Simulation summary

Crystal	Space group	Functional	Remark	Mean atomic volume [A^3/atom]
InGa2P3	#119	MACE-MPA-0 (machine-learned potential)	-	23
Cd2MnSn2	#74	GGA-PBE	-	24
CrTe2	#205	rev-vdW-DF2	-	24
TiLi	P4/nmm	GGA-PBEsol	doubtful	18